Calculated properties

The (131) surface of intermetallic ZrIr in Cmcm, #63 was studied in DFT (r2SCAN), where its surface energy σ equals 1.81 J/m2.
The (10-17) surface of copper manganese sulfide CuMnS2 in R3m, #160 was studied in DFT (r2SCAN), where its surface energy σ equals 0.54 J/m2.
Within DFT (r2SCAN), the (0001) surface of LiScO2 in R-3m (another cut) (remark: may be polar) is found to have a surface energy σ of 2.85 J/m2.
Within r2SCAN+rVV10, the (110) surface of cesium dysprosium zinc selenide CsDyZnSe3 in Cmcm, #63 is found to have a surface energy σ of 0.55 J/m2.
Within DFT (r2SCAN), the (130) surface of Tl2Sr4O7 in Cmcm is found to have a surface energy σ of 0.68 J/m2.
Within DFT (r2SCAN), the (301) surface of molybdenum boride Mo3B2 in P4/mbm, #127 is found to have a surface energy σ of 3.11 J/m2.
The (100) surface of ScAuGe in F-43m was studied in DFT (r2SCAN) (remark: may be polar), where its surface energy σ equals 1.62 J/m2.
The (01-12) surface of Ta2C (tantalum hemicarbide) in P-3m1, #164 was studied in DFT (r2SCAN), where its surface energy σ equals 3.05 J/m2.